1. NiPdO2 (space group R-3m), under biaxial strain of -0.5% in the (0001) plane: DFT-PBEsol (remark: without LO-TO splitting) highest zone-center phonon 624 cm⁻¹
2. Fe2W (space group Fd-3m): DFT (r2SCAN) (remark: without LO-TO splitting) highest zone-center phonon 452 cm⁻¹
3. LiS8 (space group P-1), at p = 6 GPa: HSE06+D3(BJ) (remark: without LO-TO splitting) highest zone-center phonon 759 cm⁻¹
4. L10 CuAu (space group P4/mmm), [110] axis strained by +2%, remaining dimensions unchanged: rVV10+SOC (remark: without LO-TO splitting) highest zone-center phonon 177 cm⁻¹
5. Ta3AlC2 (space group P63/mmc): PET-MAD-S 1.6 (machine-learned potential) (remark: without LO-TO splitting) highest zone-center phonon 648 cm⁻¹
6. CaBa4Se5 (space group R-3m): MACE-MPA-0 (machine-learned potential) (remark: without LO-TO splitting) highest zone-center phonon 200 cm⁻¹
7. GaRhFeZr (space group F-43m), at p = 12 GPa: DFT (r2SCAN) (remark: without LO-TO splitting) highest zone-center phonon 257 cm⁻¹
8. InIrFeHf (space group F-43m), under biaxial strain of -1.2% in the (110) plane: DFT-PBEsol (remark: without LO-TO splitting) highest zone-center phonon 227 cm⁻¹
9. InBiS2 (space group R3m): DFT-PBEsol (remark: without LO-TO splitting) highest zone-center phonon 228 cm⁻¹
10. PtLa2CaN (space group P4/mmm): PET-MAD-S 1.6 (machine-learned potential) (remark: without LO-TO splitting) highest zone-center phonon 404 cm⁻¹
11. MgCd3O4 (space group P-43m), -1.5% uniaxial strain along [110]: HSE12 (remark: without LO-TO splitting) highest zone-center phonon 515 cm⁻¹
12. ZrSeTe (space group C2/m), uniaxial strain ε = +0.8% along [100]: r2SCAN+rVV10 (remark: without LO-TO splitting) highest zone-center phonon 237 cm⁻¹
13. Ca5SrTe6 (space group C2/m): DFT (r2SCAN) (remark: without LO-TO splitting) highest zone-center phonon 213 cm⁻¹
14. AuY (space group Cmcm): HSEsol (remark: without LO-TO splitting) highest zone-center phonon 160 cm⁻¹
15. NbRh2Cu (space group P4/mmm): PET-OMat-S (machine-learned potential) (remark: without LO-TO splitting) highest zone-center phonon 213 cm⁻¹
16. W2SiP (space group P4mm): hybrid DFT (HSE06) (remark: without LO-TO splitting) highest zone-center phonon 394 cm⁻¹
17. Sr2Zn4GaSnGe2 (space group Amm2): hybrid DFT (HSE06) (remark: without LO-TO splitting) highest zone-center phonon 237 cm⁻¹
18. SrCa3Ag6Ga2 (space group R3m): DFT-PBEsol (remark: without LO-TO splitting) highest zone-center phonon 191 cm⁻¹
19. HgMgS2 (space group Cm): DFT (r2SCAN) (remark: without LO-TO splitting) highest zone-center phonon 348 cm⁻¹
20. copper thiophosphate (space group P-43m): DFT-PBEsol (remark: without LO-TO splitting) highest zone-center phonon 428 cm⁻¹; vs experiment: Cu3PS4 (Pmn21): highest zone-centre phonon = 539 cm⁻¹ (298 K, A' mode, IR and Raman)
21. half-Heusler GaPtTa: PET-OMAD-S (machine-learned potential) (remark: without LO-TO splitting) highest zone-center phonon 200 cm⁻¹
22. CsRb2NbSe3Te (space group Cm), +3% uniaxial strain along [010]: HISS (remark: without LO-TO splitting) highest zone-center phonon 329 cm⁻¹
23. HfAuLi2 (space group F-43m), on the lattice of HfAuZn2: DFT-PBEsol (remark: without LO-TO splitting) highest zone-center phonon 402 cm⁻¹
24. Sn2P2TeSe (space group Imm2): DFT (r2SCAN) (remark: without LO-TO splitting) highest zone-center phonon 505 cm⁻¹
25. PdCaF6 (space group Fm-3m): hybrid DFT (HSE06) (remark: without LO-TO splitting) highest zone-center phonon 647 cm⁻¹
26. SnAg4In (space group C2/m), keeping the AuAg4Sn lattice: DFT-PBEsol (remark: without LO-TO splitting) highest zone-center phonon 196 cm⁻¹
27. Rh2RuCuSc8 (space group I4/mmm): PET-MAD-S 1.6 (machine-learned potential) (remark: without LO-TO splitting) highest zone-center phonon 259 cm⁻¹
28. In2Sc3Y2N7 (space group R3m), under biaxial strain of -3% in the (0001) plane: DFT-PBEsol (remark: without LO-TO splitting) highest zone-center phonon 637 cm⁻¹
29. B19 AuTi martensite: hybrid DFT (HSE06) (remark: without LO-TO splitting) highest zone-center phonon 227 cm⁻¹
30. In2Ga2P3As (space group R3m): DFT (r2SCAN) (remark: without LO-TO splitting) highest zone-center phonon 366 cm⁻¹
31. ScFeO3 (space group Amm2): hybrid DFT (HSE06) (remark: not the ground state; without LO-TO splitting) highest zone-center phonon 701 cm⁻¹
32. InLaSe2 (space group P21): PET-MAD-S 1.6 (machine-learned potential) (remark: without LO-TO splitting) highest zone-center phonon 195 cm⁻¹